Simulation summary

Crystal & Space group & Case & Theory & Remark & Maximum zone-center phonon frequency (no LO-TO splitting) [cm-1] \\
\hline
TiMnRhSn & F-43m & - & MACE-MPA-0 (machine-learned potential) & without LO-TO splitting & 214 \\
monoclinic AlN3Sc2 & C2/m & +0.75% shear, axes [010] and [100] & PET-MAD-S 1.6 (machine-learned potential) & without LO-TO splitting & 762 \\
rhombohedral ordered Cd0.4Hg0.6Te & R3m & biaxially strained by -2% in the (0001) plane & SevenNet-l3i5 (machine-learned potential) & without LO-TO splitting & 141 \\
FeNi3Al4 & P4/mmm & +2.4% biaxial strain in the (100) plane & PBEsol & without LO-TO splitting & 345 \\